Computed values

PBEsol predicts that ordered Mg0.5Zn0.5O (R-3m) (+1.6% biaxial strain in the (0001) plane) has a strain normal to the (0001) plane of -0.992 %.

PBE+D3(BJ) predicts that LuGa2AlO6 (Cm) (-3% biaxial strain in the (001) plane) has a calculated band gap of 2.75 eV.

PET-OMAD-S (machine-learned potential) gives Li2AuAgSn2 (P-6m2) a volume of 19.0 Å³/atom.

PBE gives TiSiC2 (P3m1) (remark: doubtful) a hole mass (harmonic mean over directions) of 1.921 m_e.

When YTiO3 (perovskite, Pnma) is measured, the band gap is 1.0 eV (Mott insulator). LAK gives YTiO3 (R-3c) a calculated band gap of 0.00 eV.

In experiments on SnSb (phase not stated), the density is 6.94 g/cm³. PBE predicts that SnSb (tin antimonide) (P4/mmm) has a density of 6.721 g/cm³, a mean distance to the nearest neighbour of 3.077 Å, a lattice constant a of 4.387 Å, a lattice constant c of 9.263 Å and a shortest distance from Sn to another atom of 3.071 Å.

PBEsol predicts that ordered Ta0.5Nb0.5MoIr2Si2 (Pm) (-2.4% biaxial strain in the (001) plane, other dimensions held) has a density of states within about 0.4 eV of the Fermi level of 0.516 states/eV per atom, a spin polarisation near the Fermi level of 0.43 %, a largest spin moment on one atom of 0.135 μB and a mean in-plane stress, positive in tension of -16.73 GPa.

PBEsol gives Heusler Ni2MnSn a density of states within about 0.2 eV of the Fermi level of 0.657 states/eV per atom, a mean Fermi velocity of 4.358 10⁵ m/s, a spin polarisation near the Fermi level of -28.25 % and a largest spin moment on one atom of 3.356 μB.

LDA predicts that Ti2TaCu3 (P3m1) has a density of states within about 0.2 eV of the Fermi level of 1.017 states/eV per atom.

PET-OMAD-S (machine-learned potential) predicts that InAlPAs (Pmm2) has an energy of formation of -0.33 eV/atom.

SevenNet-l3i5 (machine-learned potential) predicts that CdMn2ZnTe4 (R3m) (+0.8% uniaxial strain along [11-20]) has an energy relative to the unstrained cell of 0.206 meV/atom and a uniaxial stress, positive in tension of 0.257 GPa.

PBEsol predicts that FePdCo2 (I4/mmm) has a volume of 11.9 Å³/atom.